With r²SCAN+rVV10, we obtain for polar orthorhombic (Pca21) Hf0.5Zr0.5O2 ((011) layer under equibiaxial strain of +2%, one Hf16Zr16O64 special quasi-random cell, domain-wall-free switching with interchange of spacer and polar sublayers) a volume per cation site (at the transition state) of 34.41 Å³ and a theoretical band gap (at the transition state) of 4.9 eV.
With r2SCAN meta-GGA, we obtain for a Ga atom (bonded to 5 O; to 6 O without the defect; 2.29 Å from the defect) at an O vacancy with one H 2.6 Å away (charge -1; as H on metal; the missing O was bonded to 4 Ga; the metals nearest to the vacant site are Ga at 1.5 Å, Ga at 1.8 Å, Ga at 2.3 Å, Ga at 2.3 Å and Ga at 3.3 Å) in glassy Ga2O3 (remark: such values missed their lab check; a learned potential made the glass; metals trap two of the electrons) a quadrupole coupling C_Q of ⁷¹Ga of -18.3 MHz and a field-gradient asymmetry η of 0.19.
Calculations on vacancy-assisted Fe migration in V2N (No. 162) (substituting for V, as a complex with a vacant V site) with optB86b-vdW on r²SCAN geometries (remark: not checked against measurements) yield a solute-vacancy binding energy (positive if they attract) of 0.38 eV.
With rev-vdW-DF2, we obtain for an ordered monolayer of the amine C18H39N (R-NH2 → RNH2*, R = octadecyl) on clean RuAl(110) surface (1-molecule cell, 3.99 molecules/nm²) (remark: not checked against measurements; r2SCAN+rVV10's magnetism here may be an artefact) a reaction energy per molecule (from the uncoated surface and the gas, negative if favourable) of -2.50 eV, a reaction energy per area (from the uncoated surface and the gas, negative if favourable) of -10.0 eV/nm² and a work function of the uncoated surface of 4.97 eV.
Calculations on substitutional Sn on the Al site (Sn_Al) in α-Al2O3 (total magnetic moment 0 μB for q = +1 and 1 μB for q = 0) with DD-r²SCAN (remark: one charge is never the lowest (negative U)) yield a mass-weighted displacement ΔQ between the charge states (+1/0) of 2.54 amu^½ Å and a largest displacement of an atom between the charge states (+1/0) of 0.20 Å.
Calculations on Al(N(CH3)2)I2 adsorbed on Al/Cu-terminated η2-CuAl(001) (axes b < c < a) with detailed balance with unit sticking on rev-vdW-DF2 (remark: this method missed its lab check on binding energies) yield a log10 of the desorption rate constant in s⁻¹ (200 °C) of -10.2, a log10 of the desorption rate constant in s⁻¹ (300 °C) of -5.2 and a log10 of the desorption rate constant in s⁻¹ (400 °C) of -1.7.
Calculations on the reaction CHC* → CH* + C* on Ru/Si-terminated CsCl-type RuSi(110) precovered with 14.4 Si per nm² (surface cell area 0.97 nm²) with r²SCAN+rVV10//rev-vdW-DF2 (remark: not checked against measurements; an adsorbed state may be short-lived; the surface itself rearranges) yield a reaction energy (each species adsorbed separately) of -0.91 eV.
With rev-vdW-DF2//r²SCAN+rVV10, we obtain for the reaction Co(acac)* + F* + Hacac(g) → Co(acac)2* + HF(g) at a top Co atom (originally bonded to 5 F) on (110) CoF2 (1.25 nm² surface cell) (remark: not checked against measurements; crowded by its periodic images; its electronic state is in doubt) a reaction energy of the ligand's uptake of 0.55 eV.
Calculations on an O vacancy near the interface of amorphous Y2O3 on amorphous SiO2 (4.3 Å into the amorphous Y2O3 from interface 1, at a site bonded to 3 Y, Fermi level at the VBM of amorphous Y2O3, against O2 molecules) with HSE06 hybrid DFT (remark: one site in one model; not checked against measurements) yield a formation energy (charge +1) of 2.06 eV and a formation energy (charge 0) of 6.33 eV.
Calculations on 2H-CdS (P6₃mc) with Al substituting for 1.39% of the Cd, 2.8×10²⁰ cm⁻³ (ordered doping with neutral centers, lattice parameters constrained to undoped r2SCAN+rVV10 values, excluding spin-orbit coupling) with LAK on r²SCAN geometries (remark: not checked against measurements) yield a shift on doping of the lowest level into which the valence band edge splits of -0.262 eV, a spectral weight of the lowest level into which the valence band edge splits of 10 %, a shift on doping of the second-lowest level into which the valence band edge splits of 0.001 eV and a spectral weight of the second-lowest level into which the valence band edge splits of 87 %.
Calculations on the reaction CHNH2* → NH2* + CH* on Al-terminated D023-ZrAl3(110) with RPBE//rev-vdW-DF2 yield an activation barrier from the adsorbed reactant of 0.71 eV.
Calculations on an O atom (bonded to 1 In and 2 Ga at 1.88 to 2.17 Å) in a-In–Ga–Zn–O with cation ratio In:Ga:Zn = 2:1:3 (undefected host, quenched structure no. 6) with HSE06 on r²SCAN geometries (remark: such values missed their lab check; a learned potential made the glass) yield a quadrupole coupling C_Q of ¹⁷O of 5.02 MHz.